Calculated properties

DFT-PBEsol gives La2Cu6Ga (No. 164) a ΔE_f of -0.2 eV atom⁻¹. WC predicts that ordered AlP0.8Sb0.2 (No. 160) (remark: doubtful: it includes the strain energy of another functional's geometry) has a ΔE_f of -0.5 eV atom⁻¹. SOGGA predicts that SrMg2La (No. 225) has a ΔE_f of 0.0 eV atom⁻¹. rev-vdW-DF2 gives Ga4Al4TeSe7 (No. 156) a ΔE_f of -0.6 eV atom⁻¹. DFT-HSE06 predicts that V5CuC2 (No. 71) has a ΔE_f of -0.4 eV atom⁻¹. DFT-r2SCAN predicts that Pt2Ni3IrAl6 (No. 38) has a ΔE_f of -0.8 eV atom⁻¹. r2SCAN+rVV10 gives MnGeSe4 (No. 12) (ferromagnetic order) a ΔE_f of -0.4 eV atom⁻¹. WC predicts that AgAlGeSe4 (No. 82) has a ΔE_f of -0.4 eV atom⁻¹. DFT-HSE06 gives MnIrCoAl (No. 129) (remark: doubtful: it includes the strain energy of another functional's geometry) a ΔE_f of -0.6 eV atom⁻¹. DFT-r2SCAN gives Ba2CuAs2 (Cmc21) a ΔE_f of -1.0 eV atom⁻¹. DFT-HSE06 predicts that CdCu (No. 123) (remark: doubtful: it includes the strain energy of another functional's geometry) has a ΔE_f of 0.0 eV atom⁻¹. WC predicts that Ba3W2O9 (No. 166) (remark: doubtful: it includes the strain energy of another functional's geometry) has a ΔE_f of -2.7 eV atom⁻¹. DFT-r2SCAN gives Ti4AlGeC2 (P-6m2) a ΔE_f of -0.9 eV atom⁻¹. AM05 predicts that Sc5PdSi4 (P4/mmm) (remark: doubtful: it includes the strain energy of another functional's geometry) has a ΔE_f of -0.6 eV atom⁻¹. r2SCAN+rVV10 gives MgZrZn (No. 129) a ΔE_f of -0.1 eV atom⁻¹. RPA@r2SCAN gives LaZrP2 (R-3m) a ΔE_f of -1.6 eV atom⁻¹.